First-principles data

We ran HSE06 on Cs2LiAlP2 in Ibam and found that its calculated minimum direct band gap is 2.43 eV and its calculated electronic band gap E<sub>g</sub> with SOC included is 2.24 eV.

We ran HSE06 on orthorhombic CaCd<sub>3</sub>O<sub>4</sub> in Cmmm, orthorhombic and found that its calculated minimum direct band gap is 1.59 eV and its calculated electronic band gap E<sub>g</sub> with SOC included is 1.59 eV.

We ran HSE06 on monoclinic Tl<sub>2</sub>TeSe<sub>4</sub> in C2/m, monoclinic and found that its calculated minimum direct band gap is 0.95 eV, its calculated electronic band gap E<sub>g</sub> with SOC included is 0.76 eV and its calculated smallest same-k valence-to-conduction gap with SOC is 0.90 eV.

When monoclinic Rb<sub>3</sub>Sm<sub>2</sub>HoTe<sub>6</sub> in C2/m, monoclinic is calculated with HSE06 (remark: 4f levels left out), the calculated minimum direct band gap is 2.54 eV.

When cubic MgHfIrAl in F-43m, cubic is calculated with r2SCAN, the calculated minimum direct band gap is 1.66 eV and the calculated electronic band gap E<sub>g</sub> with SOC included is 1.21 eV.

We ran HSE06 on monoclinic Na<sub>2</sub>Ni(SO<sub>4</sub>)<sub>2</sub>·4H<sub>2</sub>O in P2<sub>1</sub>/c, monoclinic and found that its calculated minimum direct band gap is 6.09 eV.

When monoclinic K<sub>3</sub>YNp<sub>2</sub>Te<sub>6</sub> in C2/m, monoclinic is calculated with HSE06, the calculated minimum direct band gap is 1.88 eV.

When Pb2TiVO6 in I4mm is calculated with HSE06, the calculated minimum direct band gap is 3.36 eV and the calculated electronic band gap E<sub>g</sub> with SOC included is 3.31 eV.

When trigonal CsGaNpBr<sub>6</sub> in P312, trigonal is calculated with r2SCAN+U, the calculated minimum direct band gap is 1.31 eV and the calculated electronic band gap E<sub>g</sub> with SOC included is 1.23 eV.

When Mg2VNi3Bi3 in Cc is calculated with HSE06, the calculated minimum direct band gap is 0.26 eV and the calculated electronic band gap E<sub>g</sub> with SOC included is 0.12 eV.

We ran HSE06 on orthorhombic AcBrF<sub>2</sub> in Cmcm, orthorhombic and found that its calculated minimum direct band gap is 6.14 eV, its calculated electronic band gap E<sub>g</sub> with SOC included is 6.08 eV and its calculated smallest same-k valence-to-conduction gap with SOC is 6.10 eV.

We ran HSE06 on monoclinic UOIBr in Pc, monoclinic and found that its calculated minimum direct band gap is 1.83 eV.

When tetragonal CsReF<sub>8</sub> in P4/nmm, tetragonal is calculated with HSE06, the calculated minimum direct band gap is 3.71 eV, the calculated electronic band gap E<sub>g</sub> with SOC included is 3.69 eV and the calculated smallest same-k valence-to-conduction gap with SOC is 3.70 eV.

We ran HSE06 on Sr2SF2 in P-3m1 and found that its calculated minimum direct band gap is 4.65 eV and its calculated electronic band gap E<sub>g</sub> with SOC included is 4.59 eV.

We ran HSE06 on Sr4PSe2Br in P2/m and found that its calculated minimum direct band gap is 1.54 eV and its calculated electronic band gap E<sub>g</sub> with SOC included is 1.53 eV.

When Cs₄USe₄ in I-42m is calculated with r2SCAN+rVV10, the calculated minimum direct band gap is 0.98 eV and the calculated electronic band gap E<sub>g</sub> with SOC included is 0.81 eV.